First-principles data

CpH adsorbed on Al/Cu-terminated η2-CuAl(001) (axes b < c < a) was studied in rev-vdW-DF2, where its d_min(C–Al), adsorbate C to surface Al equals 2.08 Å and its length of the longest C-C bond within the adsorbed species equals 1.56 Å.